Calculated properties

crystal & space group & theory & result \\
\hline
YBO$_{3}$ (yttrium borate) & R-3c, rhombohedral & DFT (r2SCAN) & E$_{form}$ -3.3 eV/atom \\
W$_{7}$Si$_{3}$ & R-3m, rhombohedral & DFT (r2SCAN) & V/N 15 A^3/atom \\
GaP3N6 & Fdd2 & r2SCAN+rVV10 & magnetization M 0.0 μB per atom \\
HfMnB$_{4}$ & P6/mmm, hexagonal & DFT (r2SCAN) & incompressibility 228 GPa \\